Simulation summary

Zr2PdAuCu2In2 (P-4m2, #115) by PBEsol (remark: without LO-TO splitting) → ω_max(Γ) 203 cm⁻¹
Al4BSb5 (R3m, #160) by PBEsol (remark: without LO-TO splitting) → ω_max(Γ) 543 cm⁻¹
MgSnTe2 (R-3m, #166) by PBEsol (remark: without LO-TO splitting) → ω_max(Γ) 194 cm⁻¹
ordered SrLuCuSe1.5S1.5 (Cm, #8), +3% strain along the [010] axis, no transverse cell relaxation by r2SCAN (remark: without LO-TO splitting) → ω_max(Γ) 283 cm⁻¹
2H-YCuO2 (P6_3/mmc, #194) by PBEsol (remark: without LO-TO splitting) → ω_max(Γ) 730 cm⁻¹
ordered In0.75Ga0.25Te (R3m, #160) by rVV10 (remark: without LO-TO splitting) → ω_max(Γ) 223 cm⁻¹
ordered Ba0.75Sr0.25GaSi (P-6m2, #187), -2.25% strain along the [0001] axis, no transverse cell relaxation by PBEsol (remark: without LO-TO splitting) → ω_max(Γ) 357 cm⁻¹
Cd3Be3Se5Te (P3m1, #156) by PET-MAD-S 1.6 (machine-learned potential) (remark: without LO-TO splitting) → ω_max(Γ) 545 cm⁻¹
SrPd2SiP (I4mm) by PET-OMAD-S (machine-learned potential) (remark: without LO-TO splitting) → ω_max(Γ) 357 cm⁻¹
HgHf2Ti (P4/mmm, #123) by HSE06 (remark: without LO-TO splitting) → ω_max(Γ) 229 cm⁻¹
CaLiPb (I4/mmm, #139) by r2SCAN (remark: without LO-TO splitting) → ω_max(Γ) 349 cm⁻¹
Sb4Se3 (R-3m, #166), +1% axial strain in the [1-100] direction by MACE-MPA-0+D3(BJ) (machine-learned potential) (remark: without LO-TO splitting) → ω_max(Γ) 176 cm⁻¹